Computed values

Task: estimate the r2SCAN result for a Ge dangling bond with three Ge back-bonds in the near-interface region of Ge(001) covered by HfO2 (0.7 Å into the Ge from interface 2, the lower (001) face of Ge against HfO2, total charge -1, reaction: Ge-H + H in a bond of the channel → bare Ge + H2) (remark: one path at one site in one model; the bonds that change differ from those named; not checked against measurements).
Answer: energy of the initial state relative to the neutral dangling bond alone, H2 in the gas and an electron at the conduction edge of Ge 0.31 eV, energy of the transition state relative to the neutral dangling bond alone, H2 in the gas and an electron at the conduction edge of Ge 1.02 eV and energy of the final state relative to the neutral dangling bond alone, H2 in the gas and an electron at the conduction edge of Ge -0.51 eV